Calculated properties

When (1,3-cyclohexadiene)(p-cymene)ruthenium adsorbed on TiN(111) capped by 1 ML O in the next-layer N positions, with one in three O bearing H (0.93 nm² cell) is calculated with rev-vdW-DF2//r2SCAN+rVV10 (remark: not checked against measurements; crowded by its periodic images), the molecular adsorption energy (negative if bound) is -1.18 eV.

We ran r2SCAN+rVV10 on the reaction [C8H18O3P]* + HfCl4 → Cl* + [C8H18O3P]HfCl3* at a full inhibitor layer of octylphosphonic acid (bound by OctPO3H2 → PC8H18O3* + ½ H2; 5.7 per nm²) on clean Ru(0001) (1.57 nm² cell) (remark: not checked against measurements; a lower path may exist; the top may be a constrained point on the way into the layer) and found that its transition-state energy (relative to the separated reactants) is 3.14 eV.